Calculated properties

H interstitial in amorphous In-Sn-Zn-O (In:Sn:Zn = 1:1:1), realization no. 2 of the 150-atom cell; HSE06 (relaxed in HSE06) + transition-state theory with r2SCAN prefactors (remark: a learned potential made the glass; the activation energy is too high, to judge by measurements on In-Ga-Zn oxides); activation energy Ea for diffusion of the defect with charge +1 between 100 and 400 °C: 1.28 eV; log10 of the diffusion prefactor in cm²/s (charge +1, 100 to 400 °C): -2.5
oxygen vacancy in amorphous indium–zinc oxide (In:Zn atomic ratio 1:2), realization no. 5 of the 156-atom cell; r2SCAN + transition-state theory (remark: a learned potential made the glass; not checked against measurements; corrected for the glass's own relaxation); activation energy Ea for diffusion of the defect with charge +2 between 100 and 400 °C: 1.25 eV; log10 of the diffusion prefactor in cm²/s (charge +2, 100 to 400 °C): -0.5
oxygen vacancy in amorphous indium–gallium–zinc oxide (In:Ga:Zn atomic ratio 3:2:1), realization no. 6 of the 174-atom cell; HSE06 (relaxed in HSE06) + transition-state theory with r2SCAN prefactors (remark: a learned potential made the glass; not checked against measurements; corrected for the glass's own relaxation); activation energy Ea for diffusion of the defect with charge +2 between 100 and 400 °C: 1.75 eV; log10 of the diffusion prefactor in cm²/s (charge +2, 100 to 400 °C): 1.2
interstitial H in amorphous In-Si oxide (In:Si = 14:1), 152-atom sample no. 4; r2SCAN + transition-state theory (remark: a learned potential made the glass; the activation energy is too high, to judge by measurements on In-Ga-Zn oxides); activation energy Ea for diffusion of the defect with charge +1 between 100 and 400 °C: 0.97 eV; log10 of the diffusion prefactor in cm²/s (charge +1, 100 to 400 °C): -2.0
interstitial H in amorphous In2O3, 180-atom sample no. 7; DD-PBE0 + transition-state theory with r2SCAN prefactors (remark: a learned potential made the glass; the activation energy is too high, to judge by measurements); activation energy Ea for diffusion of the defect with charge +1 between 100 and 400 °C: 1.09 eV; log10 of the diffusion prefactor in cm²/s (charge +1, 100 to 400 °C): -2.4
hydrogen interstitial (H_i) in amorphous In-W oxide with In:W = 5:1, realization no. 5 of the 165-atom cell; HSE06 + transition-state theory with r2SCAN prefactors (remark: a learned potential made the glass; the activation energy is too high, to judge by measurements on In-Ga-Zn oxides); activation energy Ea for diffusion of the defect with charge +1 between 100 and 400 °C: 1.02 eV; log10 of the diffusion prefactor in cm²/s (charge +1, 100 to 400 °C): -1.7
H_i in low-density a-InGaZnO4 (ρ = 4.75 g/cm³), realization no. 7 of the 168-atom cell; r2SCAN + transition-state theory (remark: a learned potential made the glass; the activation energy is too high, to judge by measurements); activation energy Ea for diffusion of the defect with charge +1 between 100 and 400 °C: 1.20 eV; log10 of the diffusion prefactor in cm²/s (charge +1, 100 to 400 °C): -2.1
an O vacancy in amorphous In-Zn oxide (In:Zn = 1:1), 162-atom sample no. 3; r2SCAN + transition-state theory (remark: a learned potential made the glass; not checked against measurements; corrected for the glass's own relaxation); activation energy Ea for diffusion of the defect with charge +2 between 100 and 400 °C: 1.00 eV; log10 of the diffusion prefactor in cm²/s (charge +2, 100 to 400 °C): -2.1
H interstitial in amorphous In-Hf-Zn-O (In:Hf:Zn = 3:1:2), averaged over samples; r2SCAN + transition-state theory (remark: a learned potential made the glass; the activation energy is too high, to judge by measurements on In-Ga-Zn oxides); activation energy Ea for diffusion of the defect with charge +1 between 100 and 400 °C: 1.25 eV
H_i in a-SnO2, averaged over samples; HISS + transition-state theory with r2SCAN prefactors (remark: a learned potential made the glass; the activation energy is too high, to judge by measurements on In-Ga-Zn oxides); activation energy Ea for diffusion of the defect with charge +1 between 100 and 400 °C: 1.32 eV
H interstitial in amorphous In-Al-Zn-O (In:Al:Zn = 3:1:2), realization no. 6 of the 154-atom cell; HSE06 (relaxed in HSE06) + transition-state theory with r2SCAN prefactors (remark: a learned potential made the glass; the activation energy is too high, to judge by measurements on In-Ga-Zn oxides); activation energy Ea for diffusion of the defect with charge +1 between 100 and 400 °C: 1.01 eV; log10 of the diffusion prefactor in cm²/s (charge +1, 100 to 400 °C): -1.9
interstitial H in amorphous Ga-Zn oxide (Ga:Zn = 1:5), 150-atom sample no. 2; HSE06 + transition-state theory with r2SCAN prefactors (remark: a learned potential made the glass; the activation energy is too high, to judge by measurements); activation energy Ea for diffusion of the defect with charge +1 between 100 and 400 °C: 1.59 eV; log10 of the diffusion prefactor in cm²/s (charge +1, 100 to 400 °C): -0.7